At the HSE06 on r²SCAN geometries level, an extra Mg atom in amorphous hydrogenated SiC (SiC:H) containing 42% H (charge +2, Fermi level at the gap centre, ⟨lowest-energy site⟩ averaged over the simulation cells) (remark: not checked against measurements; the glass is a bond-switching model) shows an incorporation energy relative to an isolated Mg atom of 1.31 eV.
At the RPBE on r²SCAN geometries level, Nb_i in amorphous WN (initially placed in the largest voids and relaxed, averaged over sites) (remark: not checked against measurements; a learned potential made the glass) shows an incorporation energy with respect to bulk Nb of -0.67 eV.
According to PBEsol on r²SCAN geometries, an extra K atom in organosilicate glass (SiCOH) with one methyl group to each Si (charge +1, Fermi level at mid-gap, mean over cells' lowest sites) (remark: not checked against measurements; the glass is a bond-switching model) has an incorporation energy with respect to bulk K of -1.25 eV and an incorporation energy relative to an isolated K atom of -2.18 eV.
According to HSE06 on r²SCAN geometries, a single Cu impurity atom in glassy SiOₓ with x = 1.5 (charge -1, Fermi level at the gap centre, ⟨lowest-energy site⟩ averaged over the simulation cells) (remark: not checked against measurements; the glass is a bond-switching model; the glass settled further in some cells) has an incorporation energy relative to an isolated Cu atom of -0.11 eV.
According to r²SCAN, O at a vacancy trap on the N sublattice of cubic hafnium mononitride (HfN) (Fm-3m) (O neighboring 6 Hf, incl. N vacancy formation, μ_O from H2O with H2 as product, μ_N from pure N) (remark: not checked against measurements) has a solution energy without ZPE correction of 1.57 eV and a ZPE-corrected solution energy of 1.33 eV.
According to HSE06 on r²SCAN geometries, one Bi interstitial in carbon-doped oxide (SiCOH) with one in four bridges being CH2 (charge +1, Fermi level at the gap centre, ⟨lowest-energy site⟩ averaged over the simulation cells) (remark: not checked against measurements; the glass is a bond-switching model) has an incorporation energy relative to an isolated Bi atom of 0.77 eV.
At the PBEsol on r²SCAN geometries level, Al_i in amorphous Ti47N33O20 (initially placed in the largest voids and relaxed, averaged over sites) (remark: not checked against measurements; a learned potential made the glass) shows an incorporation energy with respect to bulk Al of -0.14 eV.
At the PBEsol on r²SCAN geometries level, interstitial Cu in a bond-switching model of normal-density amorphous SiO2 (charge +1, Fermi level at the gap centre, ⟨lowest-energy site⟩ averaged over the simulation cells) (remark: not checked against measurements; the glass is a bond-switching model) shows an incorporation energy with respect to bulk Cu of 2.25 eV and an incorporation energy relative to an isolated Cu atom of -1.83 eV.
According to rev-vdW-DF2 on r²SCAN+rVV10 geometries, one He atom in amorphous ZrSiO4 (at one cell's lowest site, centred 2.71 Å from the nearest atom of the undisturbed glass, closest contact He to O 2.72 Å) (remark: not checked against measurements; a learned potential made the glass) has an incorporation energy relative to the isolated gas species (negative if bound) of 0.05 eV.
At the RPBE on rescaled r²SCAN geometries level, the hydrogen interstitial in cubic purple gold (AuAl2) (Fm-3m) (H at its most stable position, relative to H2 gas) (remark: not checked against measurements) shows a solution energy without ZPE correction of 1.18 eV and a solution energy including r2SCAN zero-point energy of 1.23 eV.
At the r²SCAN level, Ir interstitial in hydrogenated amorphous silicon carbonitride (a-SiCN:H, 39 at.% H) (charge +1, Fermi level at the gap centre, ⟨lowest-energy site⟩ averaged over the simulation cells) (remark: not checked against measurements; the glass is a bond-switching model; the glass settled further in some cells) shows an incorporation energy with respect to bulk Ir of 2.26 eV and an incorporation energy relative to an isolated Ir atom of -4.85 eV.
At the PBE0-D3(BJ) on r²SCAN+rVV10 geometries level, one N2 molecule in amorphous SiO2 (low density) (energetically preferred site in one glass model, centered 3.28 Å from the nearest atom of the unperturbed network, closest approach N–O at 3.17 Å) (remark: not checked against measurements; the glass is a bond-switching model) shows an incorporation energy relative to the isolated gas species (negative if bound) of -0.25 eV.
According to DD-PBE0 on r²SCAN geometries, an excess Ru atom dissolved in methylated organosilicate (SiCOH), one –CH3 per Si (charge +1, Fermi level at the gap centre, ⟨lowest-energy site⟩ averaged over the simulation cells) (remark: not checked against measurements; the glass is a bond-switching model; this method may prefer other sites) has an incorporation energy relative to an isolated Ru atom of -0.73 eV.
At the PBEsol on r²SCAN geometries level, an extra Cu atom in amorphous Ta50Si20N30 (relaxed from the largest voids, mean over sites) (remark: not checked against measurements; a learned potential made the glass) shows an incorporation energy with respect to bulk Cu of 0.45 eV.
According to r²SCAN+rVV10 on r²SCAN geometries, an extra Sr atom in amorphous InGaZnO4 (charge +2, Fermi level at mid-gap, mean over cells' lowest sites) (remark: not checked against measurements; a learned potential made the glass) has an incorporation energy with respect to bulk Sr of -6.13 eV and an incorporation energy relative to an isolated Sr atom of -8.11 eV.
At the PBEsol on r²SCAN geometries level, W_i in amorphous Ta40W35Si25 (initially placed in the largest voids and relaxed, averaged over sites) (remark: not checked against measurements; a learned potential made the glass; the glass settled further at some sites) shows an incorporation energy with respect to bulk W of 1.37 eV.